[DFT (PBEsol)] CuPt-ordered In2PAs (R3m): cell length a = 4.223 Å, c-axis lattice parameter = 20.69 Å, calculated density = 5.231 g/cm³, average nearest-neighbor distance = 2.566 Å, shortest center-to-vertex distance in the In coordination polyhedron = 2.544 Å, maximum first-shell In–neighbour separation r_max = 2.627 Å
[DFT-LDA] Cs2TlFeF6 (#225): cell length a = 8.968 Å, calculated density = 5.895 g/cm³, average nearest-neighbor distance = 2.241 Å [lab value: a = 9.222 Å (cubic elpasolite)]
[DFT (PBEsol)] NiAl2 (#164): cell length a = 2.778 Å, c-axis lattice parameter = 6.057 Å, calculated density = 4.620 g/cm³, average nearest-neighbor distance = 2.453 Å
[r2SCAN meta-GGA] FeAu2F8 (#14): largest atomic spin magnetic moment = 3.930 μ_B
[DFT (PBEsol)] Li2SbNbO6 (#148), under uniaxial strain of -2% in the [11-20] direction (remark: doubtful): CBM effective mass = 0.74 m_e
[vdW-DF-C09] TiV2NbO8 (#12): heat of formation = -2.96 eV/atom
[DFT (PBEsol)] Al7N2P3As2 (#44), under uniaxial strain of +2% in the [001] direction: strain energy per atom = 1.520 meV per atom, uniaxial stress (tension positive) = 1.449 GPa
[MACE-MPA-0 (machine-learned potential)] Cd2SeTe (#156): VRH shear modulus G = 12.62 GPa, polycrystalline Young's modulus (Hill) = 33.90 GPa, elastic constant C11 = 54.41 GPa, elastic constant C12 = 29.99 GPa, elastic constant C13 = 23.16 GPa, elastic constant C33 = 62.47 GPa
[DFT (PBEsol)] Rh5PtB6 (#155), +1% equibiaxial strain in (0001): εzz (z normal to the (0001) plane) = -1.529 %
[DFT (PBEsol)] La2ScAlO6 (I4/m), +1.6% biaxial strain in the (001) plane: CBM effective mass = 0.71 m_e
[DFT (PBE)] Ge2PBr, ultrathin sheet, strained -1.2% along both in-plane axes: strain energy per atom = 1.518 meV per atom, mean in-plane 2D stress (positive = tensile) = -0.953 N/m
[PET-OMat-S (machine-learned potential)] ScPd3 (#221), lattice fixed to that of ScAl3: longitudinal wave velocity of the polycrystalline aggregate = 4.110 km/s, polycrystalline shear wave velocity = 2.106 km/s, Debye temperature derived from elastic moduli = 271.6 K
[PBE+D3(BJ)] InTeI (#14): CBM effective mass = 1.07 m_e
[vdW-DF-C09] BaMnIrAs2 (#119): DOS within ~0.2 eV of EF = 0.547 states/eV per atom, spin polarization P close to the Fermi level = -2.86 %, largest atomic spin magnetic moment = 2.567 μ_B
[DFT (PBEsol)] Y2HfZrO7 (Cm): ⟨dNN⟩ (Zr site, 4-fold coordination) = 1.978 Å
[r2SCAN meta-GGA] Ga4PAs3 (#160): heat of formation = -0.47 eV/atom